Calculated properties

DFT-LDA predicts that Ti2TaNbCo8 [P3m1] has a DOS within ~0.4 eV of E<sub>F</sub> of 1.504 states/eV per atom, a spin polarization near the Fermi level of -5.26 % and a maximum site-projected spin moment of 0.419 Bohr magnetons.
DFT (PBE) predicts that ErFe4C4 [P4_2/nmc] has a volume per atom of 9.0 Å³/atom.